HISS run on Sc2Si3Ge (space group R-3m, No. 166), at the lattice parameters of Sc2Al3Ge (remark: doubtful) finished: density of states within about 0.2 eV of the Fermi energy = 0.827 states/eV per atom
PBEsol run on Hf2V3Pt (space group R-3m) finished: elastic tensor component C33 = 332.9 GPa, elastic tensor component C44 = 90.01 GPa, ν_VRH = 0.313, polycrystalline P-wave velocity = 4.955 km/s, polycrystalline transverse sound velocity = 2.587 km/s, θD^el = 342.6 K
r²SCAN run on BaAgP (space group P-6m2, No. 187) finished: elastic tensor component C33 = 94.16 GPa, elastic tensor component C44 = 26.05 GPa, ν_VRH = 0.250, polycrystalline P-wave velocity = 4.154 km/s, polycrystalline transverse sound velocity = 2.399 km/s, θD^el = 267.1 K
r²SCAN run on SrPdH4 (space group Immm, No. 71) finished: maximum first-shell bond length around hydrogen = 1.632 Å
LDA run on W4Ru (space group I4/mmm, No. 139) (remark: doubtful: it includes the strain energy of another functional's geometry) finished: E_form = 0.19 eV/atom
LDA run on InGa4AlN6 (space group P3m1, No. 156) finished: average volume per atom = 11.7 Å3/atom
PBEsol run on TiRuCN (space group I-4m2, No. 119) finished: density of states within about 0.2 eV of the Fermi energy = 0.680 states/eV per atom
PET-OMat-S (machine-learned potential) run on Zr2NbC3 (space group I4/mmm, No. 139) finished: E_form = -0.79 eV/atom
PET-OMat-S (machine-learned potential) run on Sc2Zn4AlGa3 (space group C222, No. 21) finished: incompressibility = 78 GPa
MS-B86bl run on Al2BiSe (space group R-3m, No. 166) (remark: doubtful) finished: mean Fermi speed = 9.625 10⁵ m/s
PET-OMAD-S (machine-learned potential) run on Y2RhGe (space group Amm2, No. 38) finished: average volume per atom = 21.5 Å3/atom
PET-OMat-S (machine-learned potential) run on MgBe2Sb2 (space group P-3m1) (remark: without LO-TO splitting) finished: top zone-centre optical mode = 407 cm-1